| Compound | Case | Theory | Remark | Electronic energy of the first transition state (In-Br bond formation) relative to the separated reactants [kJ/mol] |
|---|---|---|---|---|
| the aqueous cleavage of the In-Sb bond of In(OH)2(H2O)-SbH2 (a cluster model of InSb) by HBr | 3 further explicit waters, etchant at 1 mol/L, its parts already together, a path on which the metal first binds the new group | ωB97M-V/SMD//B3LYP-D4 | this method missed its lab check; the vibrations don't confirm a saddle; includes the metal's uptake of water; the metal may hold too few waters | -113.2 |